Computed values

* PtAgC (P3m1): r2SCAN E<sub>f</sub> 0.72 eV per atom
* intermetallic Ta<sub>24</sub>Os<sub>5</sub>Au<sub>3</sub> (C222, orthorhombic): r2SCAN E<sub>f</sub> -0.29 eV per atom
* gold fluoride AuF<sub>4</sub> (Fdd2, orthorhombic): HSE06+D3 E<sub>f</sub> -0.72 eV per atom
* In3SnGeBiAs2 (R3m): r2SCAN E<sub>f</sub> -0.16 eV per atom
* Sr2SiS4 (P21): r²SCANh E<sub>f</sub> -1.80 eV per atom
* iron oxide Fe<sub>3</sub>O<sub>4</sub> (P2<sub>1</sub>/m, monoclinic): r²SCAN+U E<sub>f</sub> -1.61 eV per atom [measured: Fe3O4 (α, Fd-3m): formation enthalpy -267.9 kcal/mol (298 K)]
* magnesium manganese ruthenium nitride Mg<sub>2</sub>MnRuN<sub>4</sub> (P-1, triclinic): r2SCAN E<sub>f</sub> -0.57 eV per atom
* Li3MnN2 (Ibam): r2SCAN E<sub>f</sub> -0.60 eV per atom
* strontium calcium scandium oxide SrCaSc<sub>2</sub>O<sub>5</sub> (C2/m, monoclinic): r2SCAN E<sub>f</sub> -3.53 eV per atom
* Y<sub>2</sub>NiSiO<sub>6</sub> (P2<sub>1</sub>/c, monoclinic): r²SCAN+U E<sub>f</sub> -3.17 eV per atom
* scandium boride Sc<sub>3</sub>B (R-3m, rhombohedral): r2SCAN E<sub>f</sub> -0.32 eV per atom
* strontium cobalt nitride Sr<sub>4</sub>CoN<sub>3</sub> (I4/mmm, tetragonal): r2SCAN E<sub>f</sub> -0.62 eV per atom
* cobalt palladium gallium arsenide Co<sub>2</sub>Pd<sub>2</sub>GaAs (Amm2, orthorhombic): r2SCAN E<sub>f</sub> -0.21 eV per atom
* HfTiTa<sub>4</sub>Nb<sub>4</sub>Se<sub>16</sub> (P3m1, trigonal): optB88-vdW E<sub>f</sub> -0.97 eV per atom
* ScTaS4 (P2/c), no spin: r²SCAN+rVV10 E<sub>f</sub> -1.55 eV per atom
* lanthanum gallium nitride LaGa<sub>3</sub>N<sub>4</sub> (I-42m, tetragonal), without spin polarization: r2SCAN E<sub>f</sub> -0.67 eV per atom